Computed values

We ran optB88-vdW//rev-vdW-DF2 on the reaction Si2Cl6* → 2 SiCl3* on Ni-terminated δ-Ni2Si(100) (axes b < a < c) (remark: the same calculation in rev-vdW-DF2 missed its lab check; only an estimate, as no saddle converged) and found that its ETS − EIS, with the adsorbed reactant as initial state is 0.37 eV and its ETS − E(gas-phase reactant) is -0.82 eV.
When the reaction Pt(CH3)(Cp)* → Pt(CH3)* + (Cp)* on Si-terminated PtSi(011) (axes b < a < c) is calculated with rev-vdW-DF2 (remark: this method missed its lab check; the surface itself rearranges), the ETS − EIS, with the adsorbed reactant as initial state is 0.46 eV.
We ran RPBE//rev-vdW-DF2 on decomposition of adsorbed CH2C(O)CHC(CH)O to adsorbed CH2C(O)CHCO and adsorbed CH on the Rh(111) surface and found that its ETS − EIS, with the adsorbed reactant as initial state is 0.65 eV.
When the reaction Co(C2H4)* → Co* + C2H4* on Co(0001) is calculated with r2SCAN+rVV10//rev-vdW-DF2 (remark: the same calculation in rev-vdW-DF2 missed its lab check; the saddle has no imaginary mode on a rigid slab), the ETS − EIS, with the adsorbed reactant as initial state is 0.30 eV.
We ran RPBE//rev-vdW-DF2 on Zn(C2H5)2(a) → Zn(C2H5)(a) + C2H5(a) on zinc-precovered iridium (111) at 15.5 Zn nm⁻² (A = 1.03 nm²) (remark: the reactant is unbound in this method, so this means little) and found that its ETS − EIS, with the adsorbed reactant as initial state is 0.33 eV.
When the reaction Ru(chd)(CO)3* → Ru(chd)(CO)2* + CO* on Ru(0001) precovered with 7.5 H per nm² (1.59 nm² cell, chd: 1,3-cyclohexadiene) is calculated with optB88-vdW//rev-vdW-DF2 (remark: the same calculation in rev-vdW-DF2 missed its lab check on clean surfaces' barriers), the ETS − EIS, with the adsorbed reactant as initial state is 0.04 eV, the ETS − E(gas-phase reactant) is -3.20 eV and the coverage-induced shift of the transition-state energy from its clean-surface value, both relative to the gas phase is 0.14 eV.
When the decomposition of the PF adsorbate to F and P adatoms on silicon-terminated Mo3Si(110) is calculated with optB88-vdW//rev-vdW-DF2 (remark: the same calculation in rev-vdW-DF2 missed its lab check), the ETS − EIS, with the adsorbed reactant as initial state is 0.01 eV.
We ran rev-vdW-DF2 on the H-transfer step from adsorbed CH3CHCH2 to the Ni(111) surface, CH3CHCH2* → CH3CHCH* + H* (remark: this method missed its lab check) and found that its ETS − EIS, with the adsorbed reactant as initial state is 0.55 eV and its ETS − E(gas-phase reactant) is -0.56 eV.
We ran rev-vdW-DF2 on the reaction Al(dmap)I* → Al(dmap)* + I* on Al/Ni-terminated NiAl(110) (dmap: 1-dimethylamino-2-propoxide) (remark: this method missed its lab check) and found that its ETS − EIS, with the adsorbed reactant as initial state is 0.36 eV.
We ran RPBE//rev-vdW-DF2 on scission of chemisorbed SiH3CH3 into adsorbed CH3 and adsorbed SiH3 on CsCl-type RuSi(110) with Ru/Si termination (remark: it probably has a faster way to split) and found that its ETS − EIS, with the adsorbed reactant as initial state is 1.49 eV and its ETS − E(gas-phase reactant) is 0.60 eV.
When the reaction Mo((CH3)3CN)(N(CH3)2)2* → Mo((CH3)3CN)(N(CH3)2)* + N(CH3)2* on Mo(111) is calculated with rev-vdW-DF2 (remark: this method missed its lab check), the ETS − EIS, with the adsorbed reactant as initial state is 0.19 eV.
We ran r2SCAN+rVV10//rev-vdW-DF2 on CHCHCHCCH* → CHCHCH* + CHC* on Hf/N-terminated HfN(100) (remark: the same calculation in rev-vdW-DF2 missed its lab check; the program warned about an electronic state) and found that its ETS − EIS, with the adsorbed reactant as initial state is 0.62 eV.